We ran r²SCAN+rVV10 on K2PdTeS (Imm2) and found that its ΔHf is -0.97 eV atom⁻¹.